rhombohedral AgLiO6Ta2 (space group R3) / DFT-r2SCAN (remark: doubtful: two programs disagree under PBEsol) / static dielectric constant 53.3
rhombohedral Be2Mg2Se3Te (space group R3m) / DFT-r2SCAN / static dielectric constant 8.6
monoclinic Lu3O8Y (space group Cm) / DFT-PBEsol / static dielectric constant 11.2
tetragonal LaO2SSc (space group P4mm) / DFT-r2SCAN / static dielectric constant 13.5
monoclinic AsAu2Cs3KP (space group Pm) / DFT-PBEsol (remark: doubtful) / static dielectric constant 14.4
rhombohedral BeSeTeZn (space group R3m), +4.5% [1-100] uniaxial strain / DFT-PBEsol (remark: doubtful) / static dielectric constant 9.9
Na2TlBiBr6 (space group R3) / DFT-r2SCAN / static dielectric constant 11.3
pyrite-type silica (space group Pa-3), P = 3 GPa / DFT-PBEsol / static dielectric constant 14.6; vs experiment: SiO2 (amorphous, quartz glass) at ambient pressure: static permittivity = 3.8
Cs2BiOF5 (space group I4mm) / DFT-r2SCAN / static dielectric constant 5.8
rhombohedral C6HfSi5 (space group R3), biaxial ε∥ = -3%, (0001) plane / DFT-PBEsol / static dielectric constant 13.3
monoclinic cesium hydrosulfide (CsHS) (space group P21/m), biaxial ε∥ = +0.5%, (010) plane / DFT-r2SCAN / static dielectric constant 6.5
triclinic Br2I4InK2Sc (space group P-1) / DFT-PBEsol / static dielectric constant 12.8
hexagonal Al2CN2O2 (space group P63/mmc) / DFT-r2SCAN / static dielectric constant 9.2
Cs2Li2Cd2TeSe3 (space group C2) / DFT-PBEsol / static dielectric constant 10.9
rhombohedral Mg2STe (space group R3m) / DFT-r2SCAN / static dielectric constant 7.2
trigonal H6IrPbRb (space group P3m1), same cell size and shape as CsPbIrH6 / DFT-r2SCAN / static dielectric constant 19.3
tetragonal AgF8LaMg2 (space group I4/mmm) / DFT-PBEsol / static dielectric constant 14.4
tetragonal AlCu2GaSe4 (space group I-4) / DFT-r2SCAN (remark: doubtful) / static dielectric constant 10.2
monoclinic Br2O2Sr2Zn (space group C2/m) / DFT-PBEsol / static dielectric constant 11.7
rhombohedral MoO6Zn3 (space group R3) / DFT-r2SCAN / static dielectric constant 27.1
monoclinic FOSr (space group C2/m) / DFT-PBEsol / static dielectric constant 8.0
BiS2 (space group P-1) / DFT-r2SCAN / static dielectric constant 43.1
triclinic Ge3Mg4N8Sn (space group P1) / DFT-r2SCAN / static dielectric constant 9.0
cubic ClH3Rb4 (space group Pm-3m) / DFT-PBEsol / static dielectric constant 10.5